DFT results

2H-TaSe2 (P63/mmc), +1.6% uniaxial strain along [1-100]
functional: rev-vdW-DF2
remark: without LO-TO splitting
highest Γ-point phonon frequency: 255 cm^-1

monoclinic CsKIn2O2 (#8)
functional: r2SCAN
lowest ω_opt(Γ) (< 0 if imaginary): 54.21 cm^-1

monoclinic Ba2LaLuPd4P4 (#12)
functional: MACE-MPA-0 (machine-learned potential)
volume per atom: 22 Å^3/atom

hexagonal Sc4C2SbTe (#187)
functional: HSE06
D(E) averaged from about 0.2 eV below to about 0.2 eV above EF: 0.240 states/eV per atom

tetragonal CaCuTeF (#129)
functional: PBEsol
C13: 48.56 GPa
C33: 79.71 GPa
C44: 8.52 GPa
isotropic Poisson ratio (VRH): 0.379
speed of sound (longitudinal, polycrystalline): 3.905 km s⁻¹
shear sound speed (polycrystalline): 1.723 km s⁻¹

YAu2Si2 (I4/mmm), +6.75% shear strain between [110] and [001]
functional: r2SCAN
average distance from each atom to its closest neighbor: 2.548 angstrom
minimum first-shell distance around Y: 3.131 angstrom
longest center-to-vertex distance in the Y coordination polyhedron: 3.408 angstrom

WTi (Fd-3m)
functional: HSE06
remark: doubtful: it includes the strain energy of another functional's geometry
enthalpy of formation: 0.0 eV per atom

ZB GaAs, +2% biaxial strain in the (110) plane
functional: PBEsol+D3
energy relative to the unstrained structure: 8.489 meV per atom
average in-plane stress (tensile positive): 2.939 GPa